PET-OMAD-S (machine-learned potential) gives orthorhombic Hf2Ti5N7 in Immm (-1.2% biaxial strain in the (001) plane) an E_strain of 4.468 meV/atom and a mean in-plane stress σ_∥ (positive = tensile) of -6.197 GPa.